rev-vdW-DF2 predicts that a layer of adsorbed CH3CH(CH2)CH3 on the Al/Cu-terminated (001) facet of η2-CuAl (lattice axes ordered b < c < a) (1.23 nm² of surface per periodic cell) (remark: the surface itself rearranges; a forced packing, past saturation) has a work function (6.5 per nm²) of 4.29 eV and a mean Bader charge per adsorbate (6.5 per nm²) of -0.67 e.
HSE06 on r²SCAN geometries predicts that a Zn atom (bonded to 4 O; 2.58 Å from the defect) at an O vacancy (charge +2; the missing O was bonded to 2 In and 1 Zn; nearest metals In at 2.4 Å, Zn at 2.6 Å, In at 2.8 Å, In at 3.0 Å and In at 3.1 Å) in indium zinc oxide (amorphous, 2 In per 1 Zn) (remark: such values missed their lab check; a learned potential made the glass) has a quadrupole coupling C_Q of ⁶⁷Zn of 57.0 MHz.
PBEsol ΔSCF on r²SCAN+rVV10 geometries predicts that a surface O atom (bonded to 3 La, and to W of the adsorbate; 0.7 Å below the adsorbate-free surface's top heavy atom) beside the adsorbed product of the step O-H* + WF6 → O-WF5* + HF on hydroxyl-covered hexagonal La2O3(0001) bearing 10.0 OH groups per square nanometer (θ = 0.83 nm⁻²) (remark: its lab check passed, but had no case like this; one of several forms of this termination; the surface is metastable, as it has a lower form; the substrate's O line converged slowly; the product may have lower forms; a little less sure, as it converged slowly) has a core-level O 1s binding-energy shift (relative to the substrate's own line) of 1.72 eV.
r²SCAN gives Ag_Zn in zinc-blende ZnS (F-43m, no. 216) a distance from the Ag atom to its nearest neighbour, S (charge 0) of 2.44 Å, a displacement of the Ag atom from the lattice site (charge 0) of 0.01 Å, a distance from the Ag atom to its nearest neighbour, S (charge -1) of 2.46 Å and a displacement of the Ag atom from the lattice site (charge -1) of 0.07 Å.
r²SCAN predicts that an O atom (bonded to 2 In and 1 Ga; 3.60 Å from the defect) at an O vacancy (charge 0; the missing O was bonded to 3 In and 1 Ga; nearest metals In at 1.7 Å, Ga at 1.8 Å, In at 2.2 Å, In at 2.6 Å and Ga at 3.0 Å) in indium gallium oxide (amorphous, 1 In per 1 Ga) (remark: such values missed their lab check; a learned potential made the glass) has a quadrupole coupling C_Q of ¹⁷O of 4.62 MHz and a field-gradient asymmetry η of 0.79.
HSE06 predicts that the Li_Mg-Na_Mg complex in magnesium oxide (charge -1, spin 1/2, about Cs symmetry, nucleus: O with 6 Mg at 2.11 to 2.17 Å, 2.7 Å from the atom with the most spin) (remark: HSE06, which gave the structure, may spread the hole too far) has a net p spin on the atom (in its PAW sphere) of 0.123 electrons.
CCSD(T)//ωB97X-D3(BJ) gives dissociative electron attachment to gas-phase BBr3(py) yielding Br⁻ and BBr2(py) (py: pyridine) (remark: not checked against measurements) a thermochemical threshold energy at 0 K of -0.24 eV.
transition-state theory on rev-vdW-DF2//r²SCAN+rVV10 predicts that the etch step (*N)2(*NH)SiF + HF(g) → (*N)(*NH)SiF2 + *NH (HF breaking the Si-N back bond (to *N)) on OH/NH-terminated β-Si3N4(0001) (6.0 OH/nm², 6.0 NH/nm²) (computational cell spanning 1.50 nm² in the surface plane) (remark: r2SCAN+rVV10 missed its lab check on barriers; a higher saddle may lie on the way; the saddle may be that of another motion; the surface is metastable, as it has a lower form) has a log10 of the rate constant of crossing the barrier in s⁻¹ (from the adsorbed state, 25 °C) of -10.2, a log10 of the rate constant of crossing the barrier in s⁻¹ (from the adsorbed state, 250 °C) of -0.8 and a log10 of the rate constant of crossing the barrier in s⁻¹ (from the adsorbed state, 600 °C) of 4.2.
GGA-PBEsol gives S-substituted zinc blende ZnO (8.33% of anion sites) (fully relaxed Zn48O44S4 supercell) (remark: not checked against measurements) a lattice constant a of 4.610 Å.
LC-ωPBE-D3(BJ)/SMD//B3LYP-D4 predicts that the breaking of the silicon–germanium bond of SiH3-GeH3, a cluster mimicking SiGe, by the F⁻ anion with the NH4⁺ cation in water (3 extra explicit H2O, [preassociated etchant] = 1 M, associative mechanism) (remark: this method missed its lab check; no saddle was found, so a constrained structure stands in for it) has a Gibbs energy of the second transition state relative to the separated reactants (Si-Ge breaks, 25 °C) of 86.7 kJ/mol and a Gibbs energy of the third transition state relative to the separated reactants (Si-O forms, 25 °C) of 91.6 kJ/mol.
r²SCAN+rVV10 gives Al-W co-doped Pbcn HfO2 (12.5 cat.% Al, 6.25 cat.% W) (σ = 0, single SQS configuration, Hf26Al4W2O64) a volume per cation site of 35.04 Å³.
rev-vdW-DF2 gives H2(ads) → 2 H(ads) on Si-terminated tetragonal WSi2(112), Cl precoverage 8.0 nm⁻² (1.24 nm² of surface per periodic cell) (remark: this method missed its lab check on clean surfaces' barriers; the surface itself rearranges; the layer has a lower arrangement that the search missed; may include a further rebuilding of the surface; the saddle is mainly another motion than the bond's breaking) an activation barrier from the adsorbed reactant of 0.68 eV.
r²SCAN on r²SCAN+rVV10 geometries predicts that a surface Ga atom (bonded to 4 N, and to Al of the adsorbate; 1.1 Å below the adsorbate-free surface's top heavy atom) beside reacted AlMe3 (split into CH3Al (on Ga and N) and 2 × CH3 (on Ga)) on clean GaN(10-10) slab (θ = 1.01 nm⁻²) (remark: other products may be lower) has a Bader charge of Ga (ground state) of 1.56 e and a Bader charge of Ga (with the core hole, counting its charge) of 1.87 e.
RPBE//rev-vdW-DF2 predicts that CH3OH(a) → CH3(a) + OH(a) on Rh(111) precovered with 3.0 × 10¹⁴ CH2CHCH2/cm² (1.01 nm² of surface per periodic cell) (remark: a lower path, on which other bonds change too, may exist; the reactant is unbound in this method, so this means little) has an activation barrier from the adsorbed reactant of 2.35 eV.
RPBE//rev-vdW-DF2 gives CCCH(O)O(ads) → CCCHO(ads) + O(ads) on the Ir(100) surface an activation barrier from the adsorbed reactant of 0.06 eV.
r²SCAN+rVV10 predicts that the etch step *Al + *NH + HCl(g) + H2O(g) → *Al-Cl + *NH-H + H2O(g) (HCl splitting its H-Cl bond over Al and NH, with H2O as the proton's relay) on AlN(10-10) facet whose top Al atoms each carry one OH and whose top N atoms each carry one H (computational cell spanning 0.93 nm² in the surface plane) (remark: not checked against measurements; other bonds change too; the surface is metastable, as it has a lower form) has a reaction energy (from the separated reactants to the separated products, at the best site found) of 1.14 eV.